Simulation summary

With DFT (r2SCAN), we obtain for Sc4InS2 (space group Cmcm) a DOS at the Fermi level of 0.65 per eV per atom.
With r2SCAN+rVV10, we obtain for Cu2Se4Ta (space group P-42m, No. 111) a local magnetic moment on Cu of 0.10 μB and a local magnetic moment on Se of 0.07 μB.